| Compound | Case | Functional | Remark | ΔE_elec (quartet − doublet) [eV] |
|---|---|---|---|---|
| gaseous Co(allyl)⁺ | doublet, cation of: (allyl)cobalt | PBE0-D3(BJ)//ωB97X-D3(BJ) | - | 0.23 |
| gaseous MnMe(CO)3⁻ | doublet, anion of: tricarbonyl(methyl)manganese | PBE0-D3(BJ)//ωB97X-D3(BJ) | - | 0.28 |
| gaseous TaCl(OEt) | name: chloro(ethoxo)tantalum | B2GP-PLYP-D3(BJ)//ωB97X-D3(BJ) | a ground state's spin is unsure | 0.01 |
| gaseous IrO(OH)⁻ | doublet, anion of: hydroxooxoiridium | B2GP-PLYP-D3(BJ)//ωB97X-D3(BJ) | - | 0.72 |